Calculated properties

Within DFT (r2SCAN), NiPtF6 (nickel platinum fluoride) (#148) (remark: doubtful: the cell and its end members may not have kept one structure) is found to have a ΔH_mix relative to PtF3 (R-3c) and NiF3 (R-3c) of -227.5 meV/atom.